triclinic GeVO(PO4) (No. 2); r2SCAN+U; elastic constant (C11) 91.2 GPa; elastic constant (C12) -6.7 GPa; elastic constant (C13) 21.2 GPa; elastic constant (C22) 162 GPa; elastic constant (C23) 5.5 GPa; elastic constant (C33) 133 GPa
trigonal Sn4AsTe7 (No. 164); r2SCAN+rVV10; elastic constant (C11) 70.6 GPa; elastic constant (C12) 24.8 GPa; elastic constant (C13) 23.6 GPa; elastic constant (C33) 40.0 GPa; elastic constant (C44) 7.0 GPa; elastic constant (C14) 4.5 GPa